tetragonal Zr$_{2}$ReRu$_{5}$B [I4mm] was studied in r²SCAN, where its formation energy equals -0.32 eV per atom.
LiNiCuAl [F-43m] was studied in r²SCAN, where its formation energy equals -0.27 eV per atom.
orthorhombic HeCs$_{2}$SiF$_{6}$ [Immm] was studied in r2SCAN0, where its formation energy equals -3.11 eV per atom.
Within r²SCAN, tetragonal ReIr [P4/mmm] is found to have a formation energy of -0.16 eV per atom.
Within r2SCAN+rVV10, orthorhombic CsInBiSb [Cmmm] is found to have a formation energy of -0.41 eV per atom.
Within r²SCAN, orthorhombic Rh$_{3}$Pt$_{2}$Ge$_{3}$ [Pbam] (spin polarisation off) is found to have a formation energy of -0.40 eV per atom.
trigonal Pt$_{3}$RhTe$_{5}$ [P-3m1] was studied in r2SCAN+rVV10, where its formation energy equals -0.39 eV per atom.
elpasolite K2NaScF6 [Fm-3m] was studied in r²SCAN, where its formation energy equals -3.58 eV per atom.
rhombohedral Li$_{4}$Co$_{3}$CrO$_{8}$ [R-3m] was studied in r2SCAN+U, where its formation energy equals -1.87 eV per atom.
tetragonal Sr$_{8}$Ni [I-4m2] was studied in r²SCAN, where its formation energy equals 0.05 eV per atom.
tetragonal Mn$_{2}$CuGa [P4/nmm] was studied in r2SCAN+rVV10, where its formation energy equals -0.17 eV per atom.
monoclinic WReO$_{4}$ [P2/c] was studied in r²SCAN, where its formation energy equals -1.84 eV per atom.
Within GGA-PBE, Sr2MgTeO6 [P21/c] is found to have a formation energy of -2.27 eV per atom.
RbNaFe2O4 [C2221] was studied in GGA-PBE, where its formation energy equals -1.48 eV per atom.
orthorhombic Zr$_{3}$Ge [Cmcm] was studied in r²SCAN, where its formation energy equals -0.55 eV per atom.
Within r²SCAN, Tl3MnFeS4 [P1] is found to have a formation energy of -0.63 eV per atom.